Simulation summary

1. GdScO3 [Ibca]: DFT (r2SCAN) B0 156 GPa